## Ga2Al2N2AsP in P2
PBEsol results
remark: doubtful: it includes the strain energy of another functional's geometry
mixing enthalpy with respect to P2221 GaAlNAs and P2221 GaAlNP: 4.960 meV atom⁻¹